First-principles data

wurtzite GaN in #186, P–Li complex (PN–LiGa), charge +1, spin 1/2, about C1 symmetry, nucleus: Ga with 3 N at 1.88 to 1.90 Å, 2.94 Å from the atom with the most spin
functional: PBEsol on HSE06 geometries
remark: this charge is never the stable one
nuclear quadrupole coupling constant (NQCC) of gallium-69: 87.2 MHz
spin density integrated over the atom's Voronoi cell: 0.036 electrons